DFT results

According to GGA-PBEsol, Pt2Al (space group Pnma) has a computed band gap of 0.00 eV. According to r²SCAN, a chlorine substitutional on selenium in a sheet of hafnium diselenide (site fraction 1/32) has a work function of 4.86 eV. According to GGA-PBEsol, the (110) surface of WPd8 (space group I4/mmm) (11.6 Å film) has a surface energy of 1.76 J/m². According to MACE-MPA-0 (machine-learned potential), Sc2Cu2Bi (space group P4/mbm, #127) (remark: without LO-TO splitting) has a highest zone-center phonon of 215 cm⁻¹. At the HSE level, the (11-20) face of Sc4Au3In (space group R-3m, #166) (film thickness 7.2 Å) shows a work function of 3.81 eV. According to HISS+SOC, the (1 1 0) face of Sr2AuSb (space group Fm-3m, #225) (film thickness 5.5 Å) has an electron affinity of 2.53 eV. According to N12, the (100) surface of BaCaTe4 (space group P4/nbm) (3.4 Å film) has an electron affinity of 3.40 eV. At the optB88-vdW level, a tantalum substitutional on vanadium in VWSn (space group I4/mmm, #139) (site fraction 1/10) shows a density of states within about 0.4 eV of the Fermi level of 0.816 states/eV per atom. According to r²SCAN, MgLa2MnO6 (space group R-3, #148) has a lattice constant a of 5.512 Å and a lattice constant c of 13.27 Å. At the GGA-PBEsol level, Pb5SSe4 (space group I4/m, #87) shows an elastic constant C33 of 140.5 GPa, an elastic constant C44 of 17.78 GPa, a Poisson's ratio (Hill average) of 0.265, a longitudinal speed of sound in a polycrystal of 3.407 km/s, a transverse speed of sound in a polycrystal of 1.926 km/s and an elastic Debye temperature of 210.3 K. According to rev-vdW-DF2, I substituting for Te (site 2 of 4) in WMoSe2Te2 (space group P3m1) (1 in 12) (remark: doubtful) has a net spin moment of the cell of 0.223 μB and a largest spin moment on one atom of 0.047 μB. At the OFR2 level, an aluminum substitutional on silicon (next to 2 C) in SnSi3CGe3 (space group Pmm2, #25) (Al doping level: 16.7%) shows a density of states within about 0.4 eV of the Fermi level of 0.149 states/eV per atom. At the GGA-PBEsol level, Ta3NbW8 (space group Cm, #8) shows a density of states within about 0.4 eV of the Fermi level of 0.454 states/eV per atom, a shear modulus (Hill average) of 129.3 GPa, a Young's modulus (Hill average) of 336.4 GPa, a highest zone-centre vibration of the computed cell of 253.2 cm⁻¹, an energy of mixing from TaW2 and NbW2 in the Cmcm structure of 0.290 meV/atom and a Poisson's ratio (Hill average) of 0.301. According to GGA-PBEsol, the (1 0 0) face of RbAuS2 (space group Cmcm, #63) (film thickness 8.5 Å) has a surface energy of 0.18 J/m². At the LDA level, the (11-20) face of PtPd2Te6 (space group R-3, #148) (film thickness 10.5 Å) shows a density of states within about 0.2 eV of the Fermi level of 0.510 states/eV per atom. According to GGA-PBEsol, Sr2PbS3 (space group C2/c, #15) (remark: doubtful) has an electron effective mass of 0.45 electron masses. At the HSE level, a neutral vacancy on the nitrogen sublattice (next to 1 Cr, 1 Ti and 4 Zr) in Zr2Ti2CrN5 (space group I4/mmm, #139) (50-atom supercell, referenced to the pure elements) (remark: doubtful: it includes the strain energy of another functional's geometry) shows a formation energy of 2.76 eV. At the r²SCAN+D4 level, LiBiF4 (space group I41/a) shows a computed band gap of 5.41 eV. At the MACE-MPA-0 (machine-learned potential) level, the (1 0 1) face of LaRhSb2 (space group P4/nmm, #129) (film thickness 12.0 Å) shows a surface energy of 0.57 J/m². According to r²SCAN+rVV10, a tellurium substitutional on iodine in antimony sulfide iodide (space group C2/m, #12) (site fraction 1/12) has a net spin moment of the cell of 1 μB and a largest spin moment on one atom of 0.493 μB. At the HSE06+D3(BJ) level, a 2D slab of HfTeSe4 (space group P2/m, #10) (4 ML) shows an electron affinity of 4.53 eV. At the SevenNet-0 (machine-learned potential) level, a neutral titanium-on-molybdenum antisite defect in ZrTiMoCu (space group F-43m, #216) (32-atom supercell, referenced to the pure elements) shows a formation energy of 0.48 eV. At the r²SCAN level, a neutral Li vacancy in CsLiSeO4 (space group F-43m) (56-atom cell) shows a net spin moment of the cell of 1 μB and a largest spin moment on one atom of 0.075 μB. At the LDA level, Cs2SrMnBr6 (space group P-3m1) shows a largest spin moment on one atom of 4.480 μB.